DFT results

| Formula | Space group | System | Theory | Remark | Result |
|---|---|---|---|---|---|
| amorphous InGaZnO4 (cooled at 3 K/ps) | - | O atom (bonded to 2 In and 1 Zn; 2.95 Å from the defect) at an O vacancy holding two H (charge 0; as two H on metals; the missing O was bonded to 1 In, 1 Ga and 2 Zn; nearest metals Ga at 1.9 Å, Zn at 2.2 Å, In at 2.4 Å, Zn at 2.5 Å and Ga at 3.5 Å) | r2SCAN | such values missed their lab check; a learned potential made the glass | electric quadrupole coupling constant C_Q of the O-17 nucleus 5.62 MHz; electric field gradient asymmetry parameter 0.51 |
| hydroxylated monoclinic ZrO₂(1̄11) with 4.5 bridging OH nm⁻² | - | reaction C2H3O2* + H2 → AcOH + H* at a full inhibitor layer of acetic acid (bound by AcOH + OH* → C2H3O2* + H2O; 4.5 per nm²), 1.33 nm² supercell, gas pressure 10 Pa | transition-state theory on HSE06-D3(BJ)//r²SCAN+rVV10 | r2SCAN+rVV10 missed its lab check on layers' densities and losses; with estimated vibrations | kB T² d ln k_des/dT for the gaseous product at 250 °C 1.28 eV; log10[k_des(product) (s⁻¹)] at 250 °C 5.3 |
| a-In–Ga–Zn–O with cation ratio In:Ga:Zn = 2:2:1 | - | hydroxyl's O at interstitial H (charge -1; with two electrons trapped on metals) | HSE06 ΔSCF on r²SCAN geometries | a learned potential made the glass; without the cell's charged background, about 0.2 eV higher per unit of positive charge; some sites may ionize in a larger cell; some sites aren't minima in HSE06; some sites include a lasting rearrangement of the glass; most sites are probably less stable than at charge +1 | site-averaged O 1s CLS in 3-fold indium coordination (6 sites, site BE minus mean O BE in the defect-free film) 0.82 eV; O 1s core-level shift (CLS) from the mean O 1s binding energy of the defect-free film, averaged over the 4 sites with 1 In and 1 Ga nearest neighbours 1.31 eV; mean O 1s core-level binding-energy shift over the 4 sites bonded to 1 In, 1 Ga and 1 Zn (relative to the O mean in the defect-free film) 1.23 eV |
| dissociation of adsorbed SiH₃Cl into SiH₂Cl* and H* on Si-terminated t-WSi₂(112) (tetragonal) | - | - | rev-vdW-DF2 | not checked against measurements | surface reaction energy ΔE, each adsorbate in its own cell -1.18 eV |
| gaseous ICl3 | - | name: iodine trichloride | binary-encounter-Bethe (BEB) theory on Hartree-Fock orbitals with an ωB97M-V threshold | not checked against measurements | Maxwellian EII rate coefficient at kT_e = 2 eV 2.7e-16 m³/s; Maxwellian EII rate coefficient at kT_e = 3 eV 2.5e-15 m³/s; Maxwellian EII rate coefficient at kT_e = 5 eV 1.8e-14 m³/s; Maxwellian EII rate coefficient at kT_e = 10 eV 9.7e-14 m³/s |
| zinc-blende cadmium(II) telluride | - | hydrogen in an interstitial position, charge -1, C2v symmetry, local vibrational mode: the 2nd highest of 3 | PBEsol at r²SCAN's lattice | - | harmonic wavenumber for a supercell of 64 lattice sites with single-k-point sampling 815 cm^-1 |
| dried amorphous SiO₂ substrate with exposed, strained silicon sites and 1.4 × 10¹⁴ free OH groups per cm² | - | Cl atom (bonded to Si of the surface) of reacted Si(nPr)Cl3 (split into C3H7Cl2Si (on O) and Cl (on Si)), surface coverage 0.69 nm⁻² | PBEsol ΔSCF on r²SCAN+rVV10 geometries | not checked against measurements; one small patch, and a learned potential made the glass; the surface is metastable, as it has a lower form; other products may be lower | core-level Cl 2p3/2 binding-energy shift (relative to Cl bonded to Si in gaseous Si(nPr)Cl3) -0.10 eV |
| amorphous In₂O₃ | - | O atom (bonded to 3 In; to 4 In without the defect; 2.72 Å from the defect) at interstitial H (charge -1; as a hydroxyl; nearest metals In at 2.6 Å, In at 2.7 Å, In at 2.7 Å, In at 2.8 Å and In at 2.9 Å) | r2SCAN | not checked against measurements; a learned potential made the glass; it may ionize in a larger cell; metals trap two of the electrons, and in HSE06 such forms are almost never as stable as charge +1; without the cell's charged background, about 0.2 eV higher per unit of positive charge; with the core hole its sign may differ | O 1s BE shift (initial state only) vs. mean O BE of the defect-free film 0.06 eV; ΔEB(O 1s, initial state) with respect to the same site in the defect-free cell 0.13 eV |
| gas-phase dissociative ionization e⁻ + MoO2Cl2(py) → MoO2Cl2 + pyridine⁺ + 2 e⁻ | - | py: pyridine | r²SCAN-D4//ωB97X-D3(BJ) | not checked against measurements | 0 K thermochemical threshold energy 9.60 eV |
| SiH3Cl adsorbed on bare Si(100), with buckled dimers (p(2×2)) | - | coverage 0.85 per nm², intact | ωB97M-V//r²SCAN+rVV10 | the same calculation in r2SCAN+rVV10 missed its lab check; at best metastable, as a reacted form is lower in r2SCAN+rVV10 | energy of adsorption, negative when adsorption is favorable -0.63 eV |
| gas-phase reaction Zr(NEtMe)4 + H2O → Zr(NEtMe)3(OH) + HNEtMe | - | - | PBE0-D3(BJ) | not checked against measurements; the reactants first form a complex; the barrier from the reactants' complex may be much higher | ΔH‡ (298 K), one step, relative to separated reactants -30.2 kJ/mol; ΔS‡ (298 K, 1 bar), one step, relative to separated reactants -162 J/(mol K) |
| (111) surface of cubic bixbyite Y₂O₃, initially clean, following adsorption of 3.1 HF nm⁻² | - | removal of one surface atom as H2O(g), periodic surface cell, 1.94 nm² in area | RPBE//r²SCAN+rVV10 | not checked against measurements; an upper bound | ΔE_rem (minimum over sites found, any ligands supplied by the surface) 0.84 eV |
| bilayer of α-In2Se3-type Ga2S3 (fourfold side down) on α-In2Se3-type Ga2S3 (fourfold side up) in AcBbA CbBaC stacking | - | anion positions in capital letters, lowest atomic plane first | r²SCAN+rVV10 | not checked against measurements | energy relative to AcBbA BaAcB stacking 1.72 meV per unit cell; interlayer gap Δz between the interfacial atomic planes 3.177 Å; rigid-layer shear (C) mode frequency 15.6 cm^-1; out-of-plane rigid-layer mode frequency 27.5 cm^-1 |
| O vacancy near the HfO₂/SiO₂/Si₀.₇₅Ge₀.₂₅(001) interface (Si₀.₇₅Ge₀.₂₅ strained to Si) | - | 0.7 Å into the amorphous SiO2 from interface 1, the upper (001) face of Si0.75Ge0.25 against SiO2, total charge +1, reaction: among the atoms of Si-H-Si, a step that breaks Si-H and forms Si-Si and O-H | HISS + transition-state theory with a kT/h prefactor | one path at one site in one model; a more direct path may be much lower; the products have a lower arrangement; not checked against measurements | log10 of the reverse-reaction rate per second with zero-point vibrational energy correction, 125 °C -4.2; log10 of the reverse-reaction rate per second with zero-point vibrational energy correction, 400 °C 3.0 |
| bcc W(110) / 1 atomic plane of rock-salt TiN(001) / bcc W(110) junction | - | layers named in order from the bottom, domain matching 15:12:15 in surface cells, strain within 2.2%, close-packed rows offset in azimuth by 8° then 8° relative to the preceding layer | r2SCAN | an idealized interface; a layer is distorted or partly rebuilt; a lower structure may exist | TiN/upper W interfacial interlayer spacing 2.39 Å; nearest-neighbor N-W distance (shortest) across the upper TiN/W interface 2.02 Å; nearest-neighbor Ti-W distance (shortest) across the upper TiN/W interface 2.77 Å |
| product complex of the gas-phase reaction HfCpCl3 + Si(OSiH3)3 → HfCpCl2 + SiCl(OSiH3)3 | - | doublet; second reactant: a molecular model of an E′ centre, which is a threefold Si with an unpaired electron; surface modeled: silica | ωB97X-D3(BJ) | - | interatomic distance R(Hf-Cl) for the bond cleaved during the reaction 3.87 Å; hafnium-chlorine bond order from Mayer analysis for the bond that the reaction breaks 0.03; Si-Cl internuclear distance for the bond formed in going from reactants to products 2.03 Å; MBO(Si–Cl) for the bond formed during the reaction 1.23 |
| bcc W Σ3(111)[11̄0] symmetric tilt grain boundary with interstitial P | - | 30-site bicrystal, 4.5 Å wide at its narrowest, GBs every 14 Å, one P atom per 0.17 nm² of GB, strained along the GB normal at 0 K with lateral lattice constants fixed, ε = 0 at the pristine bicrystal length, positive = tensile | r2SCAN | - | normal component of stress at 0% extension -15.5 GPa; normal component of stress at 3% extension -2.5 GPa; normal component of stress at 6% extension 7.7 GPa; normal component of stress at 9% extension 16.3 GPa; normal component of stress at 12% extension 22.5 GPa; normal component of stress at 12.75% extension 22.6 GPa |
| AlMe3 adsorbed on bare TiC(100) | - | coverage 0.82 per nm², intact | rev-vdW-DF2 | - | shortest bond length between an Al atom of the adsorbate and an C atom of the surface 2.08 Å |
| amorphous hydrogenated silicon nitride (SiN:H) with 20 atomic percent hydrogen (simulation cell Si₄₄N₆₂H₂₆) | - | reaction Si-H + HF → Si-F + H2 of one molecule with one Si-H bond, for a single site chosen for its low-energy product, bond length 1.49 Å, the Si under attack bound to 1 H and 3 N and the departing H to 1 Si | r²SCAN+rVV10 | the glass is a bond-switching model | ZPE correction to the energy of the reactant complex (relative to the isolated molecule and pristine glass) 0.08 eV; transition-state ΔZPE with respect to the free molecule and the bare glass -0.01 eV; ΔE_ZPE for the reaction of the free gas with the empty glass, with the by-product removed to the gas phase -0.14 eV |
| a shorted capacitor of polar (Pca21) Hf0.5Zr0.5O2 (001) between Ti-ended TiN(111) electrodes | - | 8 cation planes thick, ordered alloy, rock-salt TiN strained to fit the film, abrupt single-domain model, polarization counted from cubic fluorite, polarized from bottom to top, with one O vacancy between cation planes 3 and 4 from the bottom, on a site that is fourfold in the bulk, one per 79 Å², neutral cell, planes counted from the interface that the polarization points away from | r²SCAN+rVV10 | not checked against measurements; the film became distorted at an interface | electronic density of states D(EF) in cation layer 7 0.061 per eV per cation; electronic density of states D(EF) in cation layer 8 0.32 per eV per cation |
| O_i in a-In-Ga-Zn-O (In:Ga:Zn = 4:1:1) | - | site hosting a peroxo group at defect charge 0, one O bound to two In (2.21, 2.24 Å) and the other to three In (2.16, 2.19, 2.36 Å) | HISS | a learned potential made the glass; not checked against measurements, and a related check on crystals missed; one site in one model | (0/2-) thermodynamic transition level below the conduction band edge 1.02 eV; (0/2-) thermodynamic transition level above the valence band edge 2.08 eV |
| WC | P-6m2 | WC-type structure, in shear on (0001) along [1-100], other stresses relaxed | r2SCAN | - | strain energy at 1.4% shear strain 2.0 meV/atom; strain energy at 3.5% shear strain 12.6 meV/atom; strain energy at 7% shear strain 49.6 meV/atom; strain energy at 10.5% shear strain 108.7 meV/atom; strain energy at 12.2% shear strain 144.8 meV/atom; strain energy at 14% shear strain 184.0 meV/atom |
| a-MoO₃ with 4.1 OH/nm² (Mo native oxide model) | - | MoCl5 adsorbed on a full inhibitor layer of ethanol (bound by EtOH + OH* → C2H5O* + H2O; 3.4 per nm²), 1.46 nm² of surface per supercell | HSE06-D3(BJ)//r²SCAN+rVV10 | not checked against measurements; one patch of a glass that a learned potential made | E_ads of the molecule (negative = bound) -1.30 eV |
| ZnF₂(110) surface | - | reaction Zn* + 2 F* + Al(CH3)3(g) → Zn vacancy + ZnF(CH3)(g) + AlF(CH3)2(g) at a top Zn atom (originally bonded to 5 F), periodic surface cell, 1.65 nm² in area | rev-vdW-DF2//r²SCAN+rVV10 | r2SCAN+rVV10 missed its lab check on which materials etch | overall energy of reaction per atom etched 1.54 eV |